DFT results

According to HSE, ScYLi2Se3S (Pm, #6) (remark: doubtful: it includes the strain energy of another functional's geometry) has an enthalpy of mixing ΔH_mix from the P2/m end members Li2YScSe4 and Li2YScS4 of 2.240 meV/atom.
At the LDA level, Sc4Se3SCl4 (Fmm2, #42) (-2% biaxial strain in the (001) plane) shows a theoretical band gap Eg of 1.14 eV.
At the HSEsol level, PtRh2Co (I-4m2, #119) (on the lattice of RuRh2Pt) shows a net spin moment of 0.92 Bohr magnetons per atom.
According to HSE, NbCd2 (P6/mmm) has a stiffness matrix element C13 of 61.84 GPa, a stiffness matrix element C33 of 216.1 GPa, a stiffness matrix element C44 of 64.74 GPa, a Poisson's ratio from the Hill-averaged bulk and shear moduli of 0.281, a polycrystalline longitudinal sound velocity of 4.597 km/s and a transverse sound velocity vt of the polycrystalline aggregate of 2.536 km/s.
According to PET-OMat-S (machine-learned potential), Ga4AlN4P (Cm, #8) has a highest zone-center phonon frequency of the computed cell of 659.6 1/cm and an enthalpy of mixing ΔH_mix from the Imm2 end members Al5N4P and Ga5N4P of -19.61 meV/atom.
According to PET-OMat-S (machine-learned potential), Pd3Ni2CoFe6 (C2/m, #12) has a transverse sound velocity vt of the polycrystalline aggregate of 2.896 km/s and a Debye temperature ΘD from the average sound velocity of 413.4 K.
According to GGA-PBEsol, ZrRb2Cl4Br2 (I4/m, #87) has a mean atomic volume of 30.8 Å^3/atom.
According to r²SCAN, Al2GaBN4 (I-4, #82) has a hole effective mass (harmonic mean over directions) of 0.633 mₑ.